{"formula": "K8LaMn", "sg": "C2/m", "xc": "r²SCAN", "mass per unit volume [g/cm^3]": 1.29, "decomposition energy ΔEd (compound minus competing phases) [meV per atom]": 54, "cohesive energy (E_coh) [eV atom⁻¹]": 1.35, "N(EF) [per eV per atom]": 0.64}
{"formula": "AlAgB4S8", "sg": "C2", "xc": "r²SCAN", "mass per unit volume [g/cm^3]": 3.22, "cohesive energy (E_coh) [eV atom⁻¹]": 4.42}
{"formula": "BaSr2V2O8", "sg": "R-3m", "xc": "r²SCAN", "mass per unit volume [g/cm^3]": 4.77, "decomposition energy ΔEd (compound minus competing phases) [meV per atom]": 0, "cohesive energy (E_coh) [eV atom⁻¹]": 6.03}
{"formula": "AuBi2AgSe4", "sg": "C2/c", "xc": "r²SCAN+rVV10", "mass per unit volume [g/cm^3]": 8.37, "decomposition energy ΔEd (compound minus competing phases) [meV per atom]": 39, "cohesive energy (E_coh) [eV atom⁻¹]": 3.14}
{"formula": "NaMnCl3", "sg": "P-6c2", "xc": "r²SCAN+U", "mass per unit volume [g/cm^3]": 2.49, "measured": "NaMnCl3 (ilmenite type, R-3): density 2.62 g/cm³ (293 K, immersion in toluene)"}
{"formula": "RuMg2LuO6", "sg": "P1", "xc": "r²SCAN", "mass per unit volume [g/cm^3]": 6.21, "cohesive energy (E_coh) [eV atom⁻¹]": 5.61}
{"formula": "V3Sn", "sg": "Cmcm", "case": "no spin", "xc": "r²SCAN", "mass per unit volume [g/cm^3]": 7.36, "cohesive energy (E_coh) [eV atom⁻¹]": 4.39, "N(EF) [per eV per atom]": 0.813}
{"formula": "Ag3LaF12", "sg": "Im-3", "xc": "r²SCAN", "mass per unit volume [g/cm^3]": 5.56, "decomposition energy ΔEd (compound minus competing phases) [meV per atom]": -10}
{"formula": "VYLiO4", "sg": "Pbcm", "xc": "r²SCAN+U", "mass per unit volume [g/cm^3]": 4.54, "decomposition energy ΔEd (compound minus competing phases) [meV per atom]": 46}
{"formula": "Rb3Sc3Sn2Se10", "sg": "C2/m", "xc": "r²SCAN+rVV10", "mass per unit volume [g/cm^3]": 4.37, "decomposition energy ΔEd (compound minus competing phases) [meV per atom]": 30, "cohesive energy (E_coh) [eV atom⁻¹]": 4.11}
{"formula": "MnY3Te6", "sg": "R3", "xc": "GGA-PBE", "mass per unit volume [g/cm^3]": 5.38, "decomposition energy ΔEd (compound minus competing phases) [meV per atom]": 121, "cohesive energy (E_coh) [eV atom⁻¹]": 4.11, "N(EF) [per eV per atom]": 0.47}
{"formula": "Sc2C3N6", "sg": "C2/m", "xc": "r²SCAN", "mass per unit volume [g/cm^3]": 2.34, "decomposition energy ΔEd (compound minus competing phases) [meV per atom]": 7, "cohesive energy (E_coh) [eV atom⁻¹]": 6.27}
{"formula": "Co4F15", "sg": "P2/m", "xc": "r²SCAN+U", "mass per unit volume [g/cm^3]": 2.77, "decomposition energy ΔEd (compound minus competing phases) [meV per atom]": 54}
{"formula": "FeHPO3", "sg": "P-1", "xc": "r²SCAN+U", "mass per unit volume [g/cm^3]": 3.09, "decomposition energy ΔEd (compound minus competing phases) [meV per atom]": 0}
{"formula": "InCsP2O7", "sg": "P312", "xc": "r²SCAN", "mass per unit volume [g/cm^3]": 4.27, "decomposition energy ΔEd (compound minus competing phases) [meV per atom]": 98, "cohesive energy (E_coh) [eV atom⁻¹]": 5.00}
{"formula": "AlPO4", "sg": "P2/c", "xc": "r²SCAN", "mass per unit volume [g/cm^3]": 4.27, "cohesive energy (E_coh) [eV atom⁻¹]": 5.61, "measured": "AlPO4 (berlinite, P3121): density 2.62 g/cm³ (298 K)"}
{"formula": "Mn3SiO8", "sg": "P2", "xc": "r²SCAN+U", "mass per unit volume [g/cm^3]": 5.08, "decomposition energy ΔEd (compound minus competing phases) [meV per atom]": 72}
{"formula": "MnKO2", "sg": "C2/m", "xc": "r²SCAN", "mass per unit volume [g/cm^3]": 3.86, "decomposition energy ΔEd (compound minus competing phases) [meV per atom]": 111, "cohesive energy (E_coh) [eV atom⁻¹]": 4.33, "N(EF) [per eV per atom]": 0.21}
{"formula": "Fe9Mn4Mg3As8", "sg": "P4mm", "xc": "r²SCAN", "mass per unit volume [g/cm^3]": 6.37, "decomposition energy ΔEd (compound minus competing phases) [meV per atom]": 41, "cohesive energy (E_coh) [eV atom⁻¹]": 3.75, "N(EF) [per eV per atom]": 0.29}
{"formula": "Mn2KSbTe", "sg": "I4mm", "xc": "r²SCAN+rVV10", "mass per unit volume [g/cm^3]": 4.64, "decomposition energy ΔEd (compound minus competing phases) [meV per atom]": 6, "cohesive energy (E_coh) [eV atom⁻¹]": 3.26}
{"formula": "GdB2C", "sg": "Cmmm", "xc": "r²SCAN", "mass per unit volume [g/cm^3]": 7.12, "decomposition energy ΔEd (compound minus competing phases) [meV per atom]": 53, "cohesive energy (E_coh) [eV atom⁻¹]": 6.51, "N(EF) [per eV per atom]": 0.26}
{"formula": "CaVO2", "sg": "R-3m", "xc": "r²SCAN+U", "mass per unit volume [g/cm^3]": 4.40, "decomposition energy ΔEd (compound minus competing phases) [meV per atom]": 17}
{"formula": "Sn2InRbSe6", "sg": "P1", "xc": "r²SCAN", "mass per unit volume [g/cm^3]": 4.63, "decomposition energy ΔEd (compound minus competing phases) [meV per atom]": 0, "cohesive energy (E_coh) [eV atom⁻¹]": 3.20, "measured": "Sn2InRbSe6 (trigonal): density 4.832 g/cm³ (single crystal, calculated from X-ray cell)"}
{"formula": "PaBaOF5", "sg": "C2", "xc": "r²SCAN", "mass per unit volume [g/cm^3]": 6.53, "decomposition energy ΔEd (compound minus competing phases) [meV per atom]": 52, "cohesive energy (E_coh) [eV atom⁻¹]": 6.02}